First-principles data

compound  space group  system  experiment  functional  remark  result
tetragonal SbVO4  I41md  -  -  PBEsol  doubtful: the moment doesn't fit the electron count, so bands are partly filled on this k-mesh  density of states within about 0.4 eV of the Fermi level 0.314 states/eV per atom; spin polarisation near the Fermi level 72.57 %; largest spin moment on one atom 1.476 μB
MgLaPt2Al2  P-3m1  -  -  PBEsol  -  volume 19.3 Å³/atom
rhombohedral NaAcTe2  R-3m  Ac_i^×, 28-atom cell  -  r²SCAN  -  largest shift of a host atom 3.095 Å
Ca3YAu4  Im-3m  neutral Au-on-Ca antisite, 32-atom cell  -  r²SCAN  -  mean outward shift of the defect site's first shell of neighbours 0.088 Å; largest shift of a host atom 0.212 Å
monoclinic Sr2AuIn3  Cm  -  -  mBEEF  -  density of states within about 0.4 eV of the Fermi level 0.442 states/eV per atom
Sr3Mg4Au4  Immm  neutral Mg-on-Au antisite (8-fold site), 33-atom cell  -  r2SCAN+SOC  -  density of states within about 0.4 eV of the Fermi level 0.481 states/eV per atom
rhombohedral Ga3B2NP4  R3m  (11-20) surface plane, 3.4 Å film  -  r²SCAN  -  calculated band gap 2.11 eV
cubic ScHfRuCo  F-43m  Ir_Co, 1 in 8  -  BLYP  doubtful  net spin moment of the cell 1.586 μB
tetragonal ZrTi2Fe3  P4/mmm  (110) surface plane, 6.3 Å film  -  PBEsol+DMFT  -  largest lasting moment of a d shell in the paramagnet 0.711 μB; largest instantaneous moment of a d shell 1.891 μB; mass enhancement of the quasiparticles 1.560
monoclinic Sn5Ge11  Cm  In_Sn (site 1 of 5), 1 in 15  -  r²SCAN  -  lattice constant a 7.273 Å; lattice constant b 4.199 Å; lattice constant c 27.91 Å; mean distance from the doped site to its 4 nearest neighbours 2.740 Å; change in volume per atom -0.338 %
Nb3Cr3C  Fd-3m  Ta substituting for Nb, 1 in 12  -  PBEsol  doubtful: the average over energy may be far from the value at the Fermi level itself, and can even change the other way  density of states within about 0.4 eV of the Fermi level 0.786 states/eV per atom
Y4Mn3Re3Ni2Si8  I-42m  -  -  SevenNet-l3i5 (machine-learned potential)  -  shear modulus (Hill average) 52.66 GPa; Young's modulus (Hill average) 140.0 GPa; highest zone-centre vibration of the computed cell 405.3 cm⁻¹; energy of mixing from Y2Mn3NiSi4 and Y2Re3NiSi4 in the P-4m2 structure 4.805 meV/atom; Poisson's ratio (Hill average) 0.329; longitudinal speed of sound in a polycrystal 5.343 km/s
tetragonal Sc4ZrRu5  P4/mmm  (110) surface plane, 4.5 Å film  -  r²SCAN  -  mean distance to the nearest neighbour 2.598 Å; distance between the film's outermost nuclei 2.566 Å; shortest distance between two atoms 2.442 Å
tetragonal Sr2Rh4Sn3Bi  P-4m2  Va_Rh^× (site 1 of 3), 30-atom cell, from the pure elements  -  PET-MAD-S 1.6 (machine-learned potential)  -  defect formation energy 0.66 eV
orthorhombic InAlAsSb  Pmn21  As_Al^×, 32-atom cell  -  r²SCAN  -  mean outward shift of the defect site's first shell of neighbours 0.122 Å; largest shift of a host atom 0.143 Å
YIr2O6  -  (11-20) film, about 10 Å thick (on the ordered crystal's own axes), with S for the outermost O  -  LDA  -  calculated band gap 0.00 eV
Rb2VF2Cl4  C2/m  (110) surface, 5.6 Å film  -  r²SCAN  -  electron affinity 5.23 eV
orthorhombic VFe3Mn2Ge2N2  Fmm2  -  -  PBEsol+DMFT  -  largest lasting moment of a d shell in the paramagnet 1.489 μB; largest instantaneous moment of a d shell 2.447 μB; mass enhancement of the quasiparticles 2.413
tetragonal Nb5W3  P4/mmm  -  -  PBEsol  -  volume 16.7 Å³/atom
MgMo2O5  Cmcm  S substituting for O (next to 1 Mg and 3 Mo), 1 in 30  -  r²SCAN  doubtful: the cells may differ in a second way, such as a distortion that only some of them made, so their differences needn't come from the stated change  change in volume per atom 0.851 %
orthorhombic IrNiPd4  Amm2  -  -  PET-OMat-S (machine-learned potential)  -  energy of formation 0.11 eV/atom
HfTi2Al2  P4/mbm  (100) surface, 7.4 Å film  -  r²SCAN  -  work function 3.93 eV
RhSbS3  -  2D sheet  -  PBEsol  -  calculated widest gap near the Fermi level 0.239 eV; calculated gap between filled and empty levels 0.239 eV
rhombohedral La4ZnAl2  R-3m  (10-11) surface plane, 13.4 Å film  -  r2SCAN+SOC  -  density of states within about 0.2 eV of the Fermi level 0.961 states/eV per atom
tetragonal Rh2AgZn3  P4/mmm  Ag_Zn^× (next to 4 Ag, 4 Rh and 6 Zn), 24-atom cell  -  PBEsol  -  density of states within about 0.4 eV of the Fermi level 0.390 states/eV per atom
trigonal Zr3Ti3Ge2Si  P31m  Va_Ge^×, 27-atom cell  -  r²SCAN  -  mean outward shift of the defect site's first shell of neighbours 0.015 Å; largest shift of a host atom 0.039 Å
monoclinic Cs2Tl3Br5  C2/m  Zn_Tl (6-fold site), 1 in 9  -  HSE06  -  calculated widest gap near the Fermi level 2.854 eV; calculated gap between filled and empty levels 0.798 eV; net spin moment of the cell 1 μB; largest spin moment on one atom 0.137 μB
zinc-blende HgSe  F-43m  -  formation enthalpy -58.6 kJ/mol (sphalerite)  MS-B86bl  -  energy of formation -0.18 eV/atom
rhombohedral Cd7S4Se3  R3  P_S (site 1 of 2), 1 in 8  -  r²SCAN  -  calculated gap between filled and empty levels 0.000 eV
WSeTe  -  Ga_W in a sheet, 6.25% Ga  -  r²SCAN  -  height between the outermost atoms 3.779 Å; mean distance from the doped site to its 8 nearest neighbours 2.883 Å; change in area per atom 1.571 %
tetragonal RbNa2TaSe4  I-42m  -  -  r²SCAN  -  energy of formation -1.23 eV/atom
rhombohedral BiSb2Te4  R-3m  Sb_Te^× (3-fold site), 28-atom cell  -  r2SCAN+D3(BJ)  doubtful  density of states within about 0.4 eV of the Fermi level 0.390 states/eV per atom